{"compound": "cubic CuZn3Te4", "space_group": "P-43m", "method": "PET-OMat-S (machine-learned potential)", "bulk modulus B0 [GPa]": 45}
{"compound": "Zr3ScAg4", "space_group": "I4mm", "method": "MACE-MPA-0 (machine-learned potential)", "bulk modulus B0 [GPa]": 97}
{"compound": "tetragonal ZrTaSi", "space_group": "I4/mmm", "method": "HSE", "bulk modulus B0 [GPa]": 169}
{"compound": "tetragonal BeGa2SiN4", "space_group": "I-42m", "method": "SevenNet-0 (machine-learned potential)", "bulk modulus B0 [GPa]": 199}
{"compound": "tetragonal ordered Sn0.125Si0.875C", "space_group": "P-4m2", "method": "PET-OMAD-S+D3(BJ) (machine-learned potential)", "bulk modulus B0 [GPa]": 209}
{"compound": "AcLu3O6", "space_group": "Cm", "method": "r²SCAN", "bulk modulus B0 [GPa]": 145}
{"compound": "monoclinic InAl3As2Sb2", "space_group": "Cm", "method": "GGA-PBEsol", "bulk modulus B0 [GPa]": 58}
{"compound": "tetragonal RbAlO2 (rubidium aluminate)", "space_group": "I-42d", "method": "MACE-MPA-0 (machine-learned potential)", "bulk modulus B0 [GPa]": 70}
{"compound": "trigonal PbHgSSe", "space_group": "P3m1", "method": "GGA-PBEsol", "bulk modulus B0 [GPa]": 49}
{"compound": "KTl2TaSe4", "space_group": "I-42m", "method": "N12", "bulk modulus B0 [GPa]": 18}
{"compound": "hexagonal NbS (niobium monosulfide)", "space_group": "P-6m2", "method": "PET-OMAD-S (machine-learned potential)", "bulk modulus B0 [GPa]": 171}
{"compound": "tetragonal ordered GaP0.2As0.8", "space_group": "I-4m2", "method": "GGA-PBEsol", "bulk modulus B0 [GPa]": 72}
{"compound": "hexagonal Si3Sb4", "space_group": "P63/m", "method": "PET-OMat-S (machine-learned potential)", "bulk modulus B0 [GPa]": 34}
{"compound": "monoclinic NaLi3Sr2O4", "space_group": "Cm", "method": "r²SCAN", "bulk modulus B0 [GPa]": 76}
{"compound": "GaAl2As2P", "space_group": "I-4m2", "method": "PET-MAD-S 1.6 (machine-learned potential)", "bulk modulus B0 [GPa]": 69}
{"compound": "tetragonal Ba2MgTe2I2", "space_group": "I4/mmm", "method": "GGA-PBEsol", "bulk modulus B0 [GPa]": 28}
{"compound": "cubic Cs2SrCaCl6", "space_group": "Fm-3m", "method": "GGA-PBEsol", "bulk modulus B0 [GPa]": 25}
{"compound": "rhombohedral In7N2P4As", "space_group": "R3m", "method": "GGA-PBEsol", "bulk modulus B0 [GPa]": 73}
{"compound": "triclinic LuBr2Cl", "space_group": "P1", "method": "rVV10", "bulk modulus B0 [GPa]": 15}
{"compound": "tetragonal Ag2ZnGeTe4", "space_group": "I-42m", "method": "MACE-MPA-0 (machine-learned potential)", "bulk modulus B0 [GPa]": 36}
{"compound": "monoclinic K3Sc3Te5Se", "space_group": "Cm", "method": "GGA-PBEsol", "bulk modulus B0 [GPa]": 34}
{"compound": "trigonal VTaNb", "space_group": "P3m1", "method": "GGA-PBEsol", "bulk modulus B0 [GPa]": 191}
{"compound": "tetragonal Zr4PdPt", "space_group": "P4/mmm", "method": "EAM (force field)", "bulk modulus B0 [GPa]": 126}
{"compound": "trigonal WMoAgAl9", "space_group": "P312", "method": "MACE-MPA-0 (machine-learned potential)", "bulk modulus B0 [GPa]": 139}
{"compound": "Ti5Fe", "space_group": "P4/mmm", "method": "GGA-PBEsol", "bulk modulus B0 [GPa]": 134}
{"compound": "tetragonal Sr2AlTaO6 (strontium aluminum tantalate)", "space_group": "I4/m", "method": "r²SCAN", "bulk modulus B0 [GPa]": 188}
{"compound": "NaLiSe", "space_group": "F-43m", "method": "PET-OMat-S (machine-learned potential)", "bulk modulus B0 [GPa]": 27}
{"compound": "tetragonal MgCdSc8Zr2", "space_group": "I4/mmm", "method": "PET-MAD-S 1.6 (machine-learned potential)", "bulk modulus B0 [GPa]": 51}
{"compound": "tetragonal Au5AgSi", "space_group": "P4/mmm", "method": "PET-OMAD-S (machine-learned potential)", "bulk modulus B0 [GPa]": 140}
{"compound": "Os", "space_group": "P63/mmc", "method": "GGA-PBEsol", "bulk modulus B0 [GPa]": 445, "expt.": "bulk modulus 389 GPa (hcp, powder, 298 K, isothermal, third-order Birch-Murnaghan fit, quasi-hydrostatic, X-ray diffraction)"}
{"compound": "TaMoSiC3", "space_group": "P3m1", "method": "GGA-PBEsol", "bulk modulus B0 [GPa]": 224}
{"compound": "rhombohedral Al2SnI6", "space_group": "R3", "method": "rVV10", "bulk modulus B0 [GPa]": 13}